Within HSE06-D3(BJ)//r2SCAN+rVV10, the ligand transfer F* + SiCl3(CH3) → Cl* + SiFCl2(CH3), which hands Cl to a top Hf atom (originally bonded to 6 F) on HfF4(100) facet (1.52 nm² cell) (remark: not checked against measurements) is found to have an adsorption energy of the unreacted molecule (negative = exothermic) of -0.72 eV, an energy of the separated products relative to the separated reactants of -0.27 eV, an energy of the adsorbed product state with respect to the separated reactants of -0.78 eV and a desorption energy of the product molecule of 0.51 eV.
The reaction O-Ta(NMe2)4* + OH → O-Ta(NMe2)3(OH)* + NMe2 (ligand's substitution by a radical; following O-H* + Ta(NMe2)5 → O-Ta(NMe2)4* + HNMe2; the grafted Ta is bonded to one O of the surface) on α-cristobalite SiO2(101) with 4.9 single Si-OH groups per nm² (1.63 nm² cell) was studied in rev-vdW-DF2//r2SCAN+rVV10 (remark: not checked against measurements; an electron probably moves on adsorption; the surface has already gained unpaired spins), where its precursor-state adsorption energy before reaction (negative = bound) equals -2.84 eV.
The etch step (*N)2(*NH)Ti(NH2) + HF(g) → (*N)2(*NH)TiF + NH3(g) (HF replacing NH2; Ti in place of the reacting Si atom) on NH2/NH-terminated β-Si3N4(0001) (6.0 NH2/nm², 6.0 NH/nm²) (1.50 nm² cell) was studied in HSE06-D3(BJ)//r2SCAN+rVV10 (remark: not checked against measurements; a proton is already shared or passed in the adsorbed state), where its adsorption energy of the pre-reaction complex (negative if exothermic) equals -1.01 eV.
The etch step (*Si)2(*SiCl)SiCl + Cl(g) → (*Si)(*SiCl)SiCl2 + *Si• (Cl• breaking the Si-Si back bond; biaxially strained by -2%) on Si(100)-(2×1):Cl with one Cl on each dimer atom (1.14 nm² cell) was studied in r2SCAN+rVV10 (remark: not checked against measurements; its electronic state is in doubt; the radical is already chemically bound; without the halogen atom's spin-orbit coupling), where its adsorption energy of the unreacted molecule (negative = exothermic) equals -1.37 eV.
The etch step (*Ge)GeBr3 + HCl(g) → *GeH + GeBr3Cl(g) (HCl breaking the last Ge-Ge back bond) on Ge(111):H (1 H per top Ge) (1.25 nm² cell) was studied in r2SCAN+rVV10 (remark: not checked against measurements), where its adsorption energy of the pre-reaction complex (negative if exothermic) equals -0.25 eV, its E_rxn (non-interacting products minus non-interacting reactants) equals 0.42 eV, its energy change on forming the adsorbed products from the separated reactants equals 0.09 eV and its desorption energy E_des of the volatile product equals 0.33 eV.
Within HSE06-D3(BJ)//r2SCAN+rVV10, the reaction Zn(C2H5)2(g) → ZnC2H5* + C2H5* (dissociative adsorption; ZnC2H5 goes to the P atom and C2H5 to the Ga atom) at two bonded surface atoms (bare Ga and bare P) on clean GaP(110) (1.25 nm² cell) (remark: not checked against measurements) is found to have an energy of adsorption of the unreacted species (exothermic taken as negative) of -1.24 eV and an E(product) − E(separated reactants) of -1.97 eV.
Within rev-vdW-DF2//r2SCAN+rVV10, the reaction GeH3SiH3(g) + H* → SiH3* + GeH4(g) (exchange with a surface group; the molecule's Si atom gives one of its own H atoms to the leaving group, and takes the surface's) at a surface Ge atom next to Si on Si(001)-2×1 with H termination (2.36 nm² cell) (remark: not checked against measurements) is found to have an energy of adsorption of the unreacted species (exothermic taken as negative) of -0.38 eV, an E_rxn (non-interacting reactants to non-interacting products) of -0.31 eV, a pre-desorption reaction energy E_rxn (vs. separated reactants) of -0.46 eV and a desorption energy of the gaseous byproduct of 0.15 eV.
The reaction O-H* + HfCp(NMe2)3 → O-Hf(C5H5)(NMe2)2* + HNMe2 (first ligand exchange) on hydroxylated monoclinic ZrO2(-111), with 4.5 bridging OH per nm² (1.33 nm² cell) was studied in r2SCAN+rVV10 (remark: not checked against measurements; includes a rearrangement of the surface), where its energy of adsorption of the unreacted species (exothermic taken as negative) equals -1.57 eV.
Within HSE06-D3(BJ)//r2SCAN+rVV10, the ligand transfer F* + TiCl4 → Cl* + TiFCl3, which hands Cl to a top Sc atom (originally bonded to 6 F) on ScF3(100) at its sixfold site (1.62 nm² cell) (remark: not checked against measurements) is found to have an adsorption energy of the unreacted molecule (negative = exothermic) of -1.60 eV, an energy of the separated products relative to the separated reactants of -0.10 eV, an energy of the adsorbed product state with respect to the separated reactants of -0.90 eV and a desorption energy of the product molecule of 0.79 eV.
The reaction O-H* + InMe3 → O-InMe2* + CH4 (first ligand exchange) on TiN(111), with a full layer of O in the places of the next N, and H on one O in three (0.93 nm² cell) was studied in r2SCAN+rVV10 (remark: not checked against measurements), where its precursor-state adsorption energy before reaction (negative = bound) equals -1.28 eV, its reaction energy with both reactants and products at infinite separation equals -2.03 eV, its pre-desorption reaction energy, from separated reactants to adsorbed products equals -2.26 eV and its desorption energy E_des (gaseous product) equals 0.24 eV.
The reaction OH* + tBuOH → OtBu* + H2O (surface group's replacement) on hydroxylated bixbyite In2O3(111) (3.4 bridging OH nm⁻²) (1.78 nm² cell) was studied in ωB97M-V//r2SCAN+rVV10 (remark: not checked against measurements), where its precursor-state adsorption energy before reaction (negative = bound) equals -1.33 eV.
Within HSE06-D3(BJ)//r2SCAN+rVV10, the reaction O-H* + ZnCl2 → O-ZnCl* + HCl (first ligand exchange) on hydroxylated m-HfO2(-111) slab carrying 2.3 terminal OH and 2.3 bridging OH groups per square nanometre (1.31 nm² cell) (remark: not checked against measurements) is found to have an energy of adsorption of the unreacted species (exothermic taken as negative) of -2.67 eV, an E_rxn (non-interacting reactants to non-interacting products) of 0.33 eV, a ΔE_rxn (separated reactants → separated products, best site found) of -0.23 eV, a pre-desorption reaction energy E_rxn (vs. separated reactants) of -0.35 eV and a desorption energy of the gaseous byproduct of 0.68 eV.